Calculated properties

[DFT (LDA)] Ti₆FeIn₂ (P6̄2m, #189), V_Ti× (13-fold site), periodic cell with 27 atoms: density of electronic states g(E) within roughly 0.4 eV on either side of the Fermi level = 1.240 states/eV per atom
[hybrid DFT (HSE06)] La₂PtCu₃ (Fmmm, #69): density of electronic states g(E) within roughly 0.4 eV on either side of the Fermi level = 0.509 states/eV per atom
[MS0] CaLa₂In₉ (P4/mmm, #123), V_In× (site 2 of 4), periodic cell with 24 atoms: density of electronic states g(E) within roughly 0.4 eV on either side of the Fermi level = 0.538 states/eV per atom
[hybrid DFT (HSE06)] In4Sb3Se (I-42m), neutral Se vacancy, 32-atom cell: density of electronic states g(E) within roughly 0.4 eV on either side of the Fermi level = 0.142 states/eV per atom
[hybrid DFT (HSE06)] Pt₅In (C2/m, #12), V_In×, periodic cell with 36 atoms: density of electronic states g(E) within roughly 0.4 eV on either side of the Fermi level = 0.751 states/eV per atom
[r²SCAN+D3(BJ)-ATM] PtAg3 (I4/mmm): density of electronic states g(E) within roughly 0.4 eV on either side of the Fermi level = 0.262 states/eV per atom
[DFT (PBEsol)] Hf₂Zr₅MoC₄N₄ (Cm, #8), widely separated impurity pair: density of electronic states g(E) within roughly 0.4 eV on either side of the Fermi level = 0.283 states/eV per atom
[hybrid DFT (HSE06)] Ti₂CuH₂ (I4/mmm, #139): density of electronic states g(E) within roughly 0.4 eV on either side of the Fermi level = 0.372 states/eV per atom
[DFT (PBEsol)] MgNiN (P4₂/mmc, #131), Sn_Mg, 1/8 substitution: density of electronic states g(E) within roughly 0.4 eV on either side of the Fermi level = 0.577 states/eV per atom
[DFT (r2SCAN)] D03 Fe₃Ga, Ni_Ga, Ni doping level: 12.5%: density of electronic states g(E) within roughly 0.4 eV on either side of the Fermi level = 0.740 states/eV per atom, spin polarization ratio near the Fermi energy = -55.83 %, total magnetic moment per cell = 63.77 Bohr magnetons, largest atomic spin magnetic moment = 2.864 Bohr magnetons
[hybrid DFT (HSE06)] Mo₂GaC MAX phase, Co_Mo, 1/16 substitution: density of electronic states g(E) within roughly 0.4 eV on either side of the Fermi level = 0.384 states/eV per atom
[DFT (r2SCAN)] diplatinum silicide (Pt₂Si) (P6̄2m, #189), Ni_Pt (11-fold site), Ni doping level: 16.7%: density of electronic states g(E) within roughly 0.4 eV on either side of the Fermi level = 0.267 states/eV per atom
[r²SCAN+SOC] Y2IrIn (P4/mmm), neutral In vacancy, 32-atom cell: density of electronic states g(E) within roughly 0.4 eV on either side of the Fermi level = 0.527 states/eV per atom
[HSE12s] In₂CuMnS₄ (I4̄2m, #121): density of electronic states g(E) within roughly 0.4 eV on either side of the Fermi level = 0.272 states/eV per atom, spin polarization ratio near the Fermi energy = -14.03 %, largest atomic spin magnetic moment = 4.575 Bohr magnetons
[DFT (r2SCAN)] La₃Co₂In₄ (P3, #143), In_Co× (9-fold site), periodic cell with 27 atoms: density of electronic states g(E) within roughly 0.4 eV on either side of the Fermi level = 0.747 states/eV per atom
[HISS] ZrMnGe₂ (P4/nmm, #129), Zn_Mn, 1/8 substitution: density of electronic states g(E) within roughly 0.4 eV on either side of the Fermi level = 0.262 states/eV per atom, spin polarization ratio near the Fermi energy = -10.46 %, total magnetic moment per cell = 28.69 Bohr magnetons, largest atomic spin magnetic moment = 4.280 Bohr magnetons